First-principles data

We ran r2SCAN-D4/SMD//B3LYP-D4 on F⁻-induced Si–Si bond scission in the silicon model cluster Si(SiH3)F2–SiH3 in water (6 further explicit waters, etchant at 1 mol/L, associative path) (remark: this method missed its lab check; the change with temperature is unreliable) and found that its per-bond log10 TST rate (rate in s⁻¹) for 1 M etchant at T = 80 °C is 3.8. We ran rev-vdW-DF2 on the band of the N-H stretch of hydrogen-bonded NH2 bonded to Hf and Si (one mode per cell) at the reacting site after the step N-H* + HfBr4 → N-HfBr3* + HBr on β-Si3N4(0001) with NH2 and NH coverages of 6.0 and 6.0 nm⁻² (1.5 nm² cell) (remark: not checked against measurements; the product may have lower forms) and found that its surface-normal component of the infrared intensity per cell is 14 km/mol.